Simulation summary

[RPBE//r²SCAN+rVV10] bare (100) facet of NiO, reaction Ni* + B(CH3)3(g) → [1 B in Ni's place, with 1 CH3 adsorbed]* + Ni(CH3)2(g) at a top Ni atom (originally bonded to 5 O), 1.38 nm² supercell (remark: not checked against measurements; another spin state is close in energy): calculated reaction energy of the conversion reaction = 1.17 eV
[DFT-PBEsol] α-cristobalite SiO2(101) with 4.9 single silanols per nm², band of the O-H stretch of OH bonded to Si (one mode per cell) at the reacting site before the step O-SiMe3* + BCl3 → O-BCl2* + SiMe3Cl (earlier: SiMe3(NMe2) binds at O-H and loses NMe2 as HNMe2), 1.6 nm² cell (remark: not checked against measurements): IR intensity per cell with the field normal to the surface = 30 km/mol
[rev-vdW-DF2] OH adsorption on the pristine WC(0001) slab with W termination, coverage 1.14 per nm², reacted: split into O (on W) and H (on W), 1 O-H bond opened (remark: the same calculation in r2SCAN+rVV10 missed its lab check; other products may be lower): reactive chemisorption energy, gas-phase reference (negative = exothermic) = -5.85 eV
[DFT-r2SCAN] monoclinic Ga2O3, defect pair of a N dopant on an O site and a Hf dopant on a Ga site, ground-state configuration in each charge state (remark: the pair may not be bound; the supercell may bias an open shell's anisotropy; not checked against measurements): lowest eigenvalue of the elastic dipole tensor in charge state +1, with the Fermi level at the VBM (positive for lattice expansion) = 7.4 eV, middle of the three eigenvalues of the elastic dipole P, charge state q = +1, Fermi level pinned at the VBM, P > 0 for expansion = 11.5 eV, P_1 in the +1 charge state for E_F = E_v (elastic dipole principal values ordered P_1 ≥ P_2 ≥ P_3, positive for dilatation of the crystal) = 13.6 eV
[transition-state theory on HSE06-D3(BJ)//r²SCAN+rVV10] OH-functionalized amorphous InGaZnO4 (6.9 groups/nm²), reaction O-H* + Sn(OMe)4 → O-Sn(OMe)3* + MeOH (first ligand exchange), cell area 1.16 nm² (remark: r2SCAN+rVV10 missed its lab check on barriers; one patch of a glass that a learned potential made; the products lie above the transition state): common logarithm of the rate coefficient in s⁻¹ for reaction from the adsorbed state at T = 100 °C = 5.0, common logarithm of the rate coefficient in s⁻¹ for reaction from the adsorbed state at T = 200 °C = 6.3, common logarithm of the rate coefficient in s⁻¹ for reaction from the adsorbed state at T = 300 °C = 7.1, common logarithm of the rate coefficient in s⁻¹ for reaction from the adsorbed state at T = 400 °C = 7.7
[r²SCAN on HSE06 geometries] rutile GeO2 in P42/mnm, Pt on Ge's site, charge +1, spin 1/2, about D2h symmetry, nucleus: O with 2 Ge at 1.88 to 1.93 Å and 1 Pt at 1.95 Å, 1.95 Å from the atom with the most spin, mean of 4 alike (remark: in a test radical the isotropic part was over 25% off the all-electron value): ¹⁷O Fermi contact term = -7.81 MHz, ¹⁷O anisotropic HFCC A_aniso (A∥ = A_iso + 2A_aniso) = -10.6 MHz
[HISS] beta-N4Si3, C dopant on a Si site, N↑ − N↓ equivalent to 0 μB at q = -2 and 1 μB at q = -3 (remark: one charge is never the lowest (negative U); one vibration describes it poorly; such values missed their lab check): HR factor, q = -2, starting at the q = -3 geometry = 30, 1D effective phonon energy ħΩ, charge -2, -2/-3 CCD = 63 meV, 1D effective phonon energy ħΩ, charge -3, -2/-3 CCD = 57 meV, PL band width W(0 K) for hole capture by the -3 state = 0.41 eV
[RPBE on rescaled r²SCAN geometries] Ru in #194, Cu_Ru + H_i defect complex, supercell size: 96 sites (remark: not checked against measurements): binding energy E_b in the most energetically favorable arrangement identified (positive values indicate attraction) = 0.050 eV
[r²SCAN+rVV10//rev-vdW-DF2] SiH2Cl2(a) → SiH2Cl(a) + Cl(a) on Si-terminated Mo3Si(110) predosed to a coverage of 14.8 F atoms/nm², supercell area of 1.35 nm² (remark: the same calculation in rev-vdW-DF2 missed its lab check on clean surfaces' barriers; the layer has a lower arrangement that the search missed; the surface itself rearranges; counts from the reactant's rearranged layer; the top may be too high, as its layer is in a higher form than the reactant's; may include a further rebuilding of the surface; it binds differently on the clean surface): ΔE_TS relative to the clean surface (gas-phase reference for both) = 3.23 eV
[DFT-r2SCAN] Al3Ru2 in #139, Na dopant on a Ru site (remark: not checked against measurements): dissolution energy of Na with elemental bulk Na and Ru as reference states = 3.56 eV
[r²SCAN on r²SCAN+rVV10 geometries] bare Mo(110), surface Mo atom (bonded to 10 Mo, and to 2 C of the adsorbate; 0.1 Å below the adsorbate-free surface's top heavy atom) beside intact adsorbed Cr(CO)6, coverage 0.89 per nm²: Mo Bader charge (ground state) = 0.35 e, net Bader charge of the core-ionized molybdenum atom, core-hole charge included = -0.13 e
[ωB97X-D3(BJ)] bimolecular gas-phase exchange IrCl3 + Al(C2H5)3 → Ir(C2H5)Cl2 + Al(C2H5)2Cl: d(Ir-Cl) for the reacting bond of reactant 1 = 2.18 Å, Mayer bond order (MBO) of the reactive Ir–Cl bond in the first reactant = 1.14, net charge on the Ir atom in reactant 1 by Hirshfeld partitioning = 0.28 e, reacting Al-C bond distance in reactant 2 = 1.96 Å, Al–C Mayer bond order in the second reactant (reacting bond) = 1.03, charge on the aluminum centre in the second reactant by Hirshfeld partitioning = 0.57 e
[DD-PBE0 on HSE06 geometries] α-Al2O3 in #167, Na dopant on an Al site, q = 0, S = 1, approximate C1 symmetry: total spin-up minus spin-down population of the Al atoms = -0.03 electrons, total spin-up minus spin-down population of the Na atoms = 0.03 electrons, total spin-up minus spin-down population of the O atoms = 2.00 electrons
[HISS] V_O + N near the interface of a-Al2O3 on bixbyite In2O3(001), at a depth of 4.7 Å from interface 1 in bixbyite In2O3 (remark: one site in one model; a metastable level in HSE06; the defect moves or rebonds away from this site; includes a wider rearrangement of the stack; the same calculation in HSE06 missed its lab check): +4/+3 transition level above the VBM of bixbyite In2O3 = 2.16 eV
[RPBE on rescaled r²SCAN geometries] an extra S atom in amorphous MoN, mean over cells, most stable site half filled in equilibrium with ideal triplet S2 gas (remark: not checked against measurements; a most stable site has a host atom moved to another place, and a lower one may have been missed; a cell of the glass isn't fully settled; a learned potential made the glass): log₁₀ P (gas pressure P in bar) at 25 °C = -12.8, log₁₀ P (gas pressure P in bar) at 100 °C = -8.3, log₁₀ P (gas pressure P in bar) at 400 °C = -0.3
[RPBE on r²SCAN geometries] Si2Ti in #63, migration of the Ru interstitial, lattice constants a < c < b (remark: not checked against measurements): migration energy along [100] = 3.12 eV, upper-bound migration barrier for diffusion in the (010) plane = 3.22 eV, E_m (3D), upper bound = 4.32 eV, solution energy at the highest saddle point, relative to bulk Ru = 3.85 eV
[TASK on r²SCAN geometries] Se-doped β-Ga2O3 (C2/m, 4.17% of Ga sites substituted, 1.6×10²¹ cm⁻³), periodic neutral impurity centers of C_1h symmetry, 4 O in the first coordination shell, pristine r2SCAN lattice vectors, non-SOC calculation (remark: not checked against measurements; another form is close in energy, and other methods may prefer it): rms electron–impurity matrix element times supercell volume at momentum transfer 0.67 Å⁻¹, 1.21 eV from the band edge = 68 eV Å³
[HSE06 on r²SCAN+rVV10 geometries] polar orthorhombic (Pca21) Hf0.5Zr0.5O2 with Al on 6.25% of the cation sites and Ta on 6.25% of the cation sites, (001) film at 0% biaxial strain, one quasi-random Hf14Zr14Al2Ta2O64 cell, lowest unconstrained path found for polarization reversal in 32 formula units: calculated bandgap energy (at the transition state) = 5.57 eV
[a collision-limit estimate on r²SCAN-D4//PBE0-D3(BJ)] gas-phase reaction [Ga(CF3)3]2 → 2 Ga(CF3)3 (remark: not checked against measurements): log10(k∞,max/s⁻¹) at 200 °C = 9.2, log10(k∞,max/s⁻¹) at 300 °C = 10.9, log10(k∞,max/s⁻¹) at 400 °C = 12.2
[DD-r²SCAN] MgO, defect pair of a Mg vacancy defect and an Al dopant on a Mg site, ground-state configuration in each charge state (remark: not checked against measurements): defect relaxation volume for q = 0 = -2.4 Å^3
[DFT-r2SCAN] monoclinic ZrO2 in P21/c, C on O's site next to Ca on Zr's site, charge -2, at a 3-fold site of O, C1 symmetry, atom: the defect's C, with 1 O and 3 Zr as neighbours: Einstein frequency along the stiffest axis (all other atoms fixed) = 725 cm^-1, middle principal Einstein frequency of the atom with the rest of the lattice held fixed = 457 cm^-1, Einstein wavenumber along the softest principal axis (all other atoms fixed) = 447 cm^-1
[r²SCAN+rVV10] one-OH-one-H-per-dimer Ge(100)-(2×1) with all OH on the same side of the row, after 2.3 nm⁻² of the OH is displaced by F, 1.28 nm² supercell (remark: from a provisional projection): mean F-Ge ICOHP for added F bonded to 1 Ge = -6.77 eV, avg. F-Ge bond order from ICOBI, added F on 1 Ge = 0.66
[DFT-r2SCAN] Ru at the Σ17(410)[001] STGB in fcc Cu, one solute per 0.79 nm² of boundary area (remark: not checked against measurements): FS segregation energy with the solute staying at the site exposed by cleavage, substitutional site in bulk Cu as zero (negative = bound) = 0.54 eV
[r²SCAN+rVV10] anatase TiO2 co-doped with 1 Ga on Ti and 1 Cl on O sites per 8 formula units, lowest-energy configuration found, zero stress, space group P1, axes of the ideal anatase cell with a ≤ b (remark: this method missed its lab check): proportion of the ionic dielectric response along c arising from the soft phonon = 0.10
[r²SCAN+rVV10] Zn_4 cluster adsorbed on Ag(111), most stable 3D or vertical isomer: shortest Zn-Zn internuclear distance in the cluster = 2.48 Å, d_min to surface Ag = 2.61 Å, Bader charge transfer from the cluster to the support (positive when the cluster loses electrons) = 0.45 e, net spin magnetization of the cluster by Hirshfeld partitioning = 0.0 μB, metal–support adhesion energy of the whole cluster, with the free cluster held in its adsorbed shape (positive if bound) = 3.58 eV
[r²SCAN+rVV10] clean Si0.75Ge0.25(001)-2×1, band of the Si-Si stretch of SiH3 bonded to Si (mixed with the motion of the slab's own bonds; one mode per cell) at the reacting site after the step SiH4(g) → SiH3* + H* (at the two atoms of one dimer (bare Si and bare Si)), 2.4 nm² cell (remark: not checked against measurements; the product may have lower forms): IR intensity per cell with the field normal to the surface = 0.2 km/mol
[DD-r²SCAN] cubic O3Y2, defect pair of a Si dopant on an Y site and an Al dopant on an Y site, ground-state configuration in each charge state (remark: not checked against measurements): lowest eigenvalue of the elastic dipole tensor in charge state +1, with the Fermi level at the VBM (positive for lattice expansion) = -32.6 eV, middle of the three eigenvalues of the elastic dipole P, charge state q = +1, Fermi level pinned at the VBM, P > 0 for expansion = -28.0 eV, P_1 in the +1 charge state for E_F = E_v (elastic dipole principal values ordered P_1 ≥ P_2 ≥ P_3, positive for dilatation of the crystal) = -16.1 eV
[r²SCAN+rVV10] unpassivated clean GaAs(110) surface, reaction PH3(g) → PH2* + H* (dissociative adsorption; PH2 goes to the Ga atom and H to the P atom) at two bonded surface atoms (bare Ga and bare P), 1.35 nm² supercell: Bader charge on the reacting Ga atom in the transition state = 0.79 e, Bader charge on the reacting H atom in the transition state = 0.04 e
[HSE06 on r²SCAN+rVV10 geometries] rs-GaN with 25 cation% Ca and 12.5 cation% Nb, 0 GPa, Ga30Ca12Nb6N48 quasirandom supercell, single configuration (remark: this method missed its lab check): calculated bandgap energy (counting any defect levels) = 2.75 eV
[G0W0@ωB97X-D3(BJ)//ωB97X-D3(BJ)] gaseous Co(acac)(C4H6), name: (acetylacetonato)(butadiene)cobalt (remark: not checked against measurements; spin-contaminated): electron binding energy of occupied level 37, numbered downward from the highest with degenerate levels taken together = 20.6 eV, electron binding energy of occupied level 38, numbered downward from the highest with degenerate levels taken together = 22.4 eV, electron binding energy of occupied level 39, numbered downward from the highest with degenerate levels taken together = 23.2 eV, electron binding energy of occupied level 40, numbered downward from the highest with degenerate levels taken together = 23.7 eV, electron binding energy of occupied level 41, numbered downward from the highest with degenerate levels taken together = 24.4 eV, electron binding energy of occupied level 42, numbered downward from the highest with degenerate levels taken together = 25.8 eV
[r²SCAN+rVV10//rev-vdW-DF2] reaction AlH2(iPr-amd)* → AlH2* + iPr-amd* on Al-terminated NiAl(100), iPr-amd: N,N'-diisopropylacetamidinate (remark: the same calculation in rev-vdW-DF2 missed its lab check; the barrier may be far too high, as the path may not begin at the reactant's lowest pose): activation energy (E_a) relative to the adsorbed reactant state = 0.70 eV, E_TS − E(gas-phase reactant) = -2.67 eV
[PBEsol ΔSCF on r²SCAN geometries] A-type La2O3, defect pair of a Ge dopant on a La site and a Ge dopant on a La site, charge 0, atom: Ge with 4 O at 1.76 to 1.82 Å, part of the defect (remark: such values missed their lab check): Ge 2p core-level shift with respect to Ge_La in the +1 charge state = -0.20 eV